Calculated properties

GGA-PBE gives SrAl2HfO6 (strontium aluminum hafnium oxide) [P4/mmm, no. 123] a cell volume per atom of 10.2 A^3/atom.
GGA-PBEsol predicts that ordered Mg0.125Cd0.875O [P3m1, no. 156] has a cell volume per atom of 15.6 A^3/atom.
r²SCAN predicts that InGaO3 [Cm] (+1% uniaxial strain along [010]) has a theoretical band gap of 1.81 eV. In the lab, unstrained InGaO3 (β-Ga2O3 type, C2/m) shows a band gap of 3.3 eV (approximate).
GGA-PBE gives ordered In0.75Al0.25P [I2_12_12_1, no. 24] (remark: doubtful: it includes the strain energy of another functional's geometry) an energy per atom referenced to the P-4m2 atomic arrangement of -5.946 meV/atom.